In experiments on unstrained AlCuTe2 (I-42d), the band gap is 2.06 eV. chalcopyrite AlCuTe2 (+3% biaxial strain in (001), no Poisson relaxation) was studied in DFT-HSE06, where its calculated E_g equals 1.90 eV.

Experimentally, AuCu4U (F-43m) has a band gap of 0 eV (AuBe5 type, a metal, no gap). Within DFT-PBEsol, AuCu4U (F-43m) is found to have a calculated E_g of 0.00 eV.

Cl6MnRb2 (Fm-3m) (parallel spins) was studied in DD-r2SCANH, where its calculated E_g equals 3.00 eV.

C2F2O4Xe (C2/m) (-4.5% biaxial strain in (100), no Poisson relaxation) was studied in HSE06+D3(BJ), where its calculated E_g equals 5.41 eV.

Within TASK, AlIn3P2Sb2 (Cm) is found to have a calculated E_g of 1.13 eV.

Within rev-vdW-DF2, AuSeTl (P4/nmm) is found to have a calculated E_g of 0.00 eV.

Within DFT-r2SCAN, MoSi4Ta2Ti (Pmm2) (+1% strain along [010], no Poisson relaxation) is found to have a calculated E_g of 0.00 eV.

Br4Cl2Cs2Os (I4/mmm) was studied in DFT-HSE06, where its calculated E_g equals 1.34 eV.

NiCuCl6 (R-3) was studied in TPSS, where its calculated E_g equals 0.00 eV.

Fe6GaTl (P4/mmm) was studied in r2SCAN+SOC, where its calculated E_g equals 0.00 eV.

Within DFT-HSE06, Ge2O6PbSr (Fm-3m) (uniaxially strained by +1.5% along [111]) is found to have a calculated E_g of 1.15 eV.

Ni3Cu2Zn3 (Immm) was studied in PBEsol+DMFT, where its calculated E_g equals 0.00 eV.